We ran binary-encounter-Bethe (BEB) theory on Hartree-Fock orbitals with an ωB97M-V threshold on gaseous LaCl3(NH3) (name: amminetrichlorolanthanum) (remark: not checked against measurements; Hartree-Fock's electronic state may differ from DFT's) and found that its total electron-impact ionization cross section at 100 eV is 16.9 Å², its total electron-impact ionization cross section at 200 eV is 13.1 Å², its total electron-impact ionization cross section at 500 eV is 7.50 Å² and its total electron-impact ionization cross section at 1000 eV is 4.50 Å².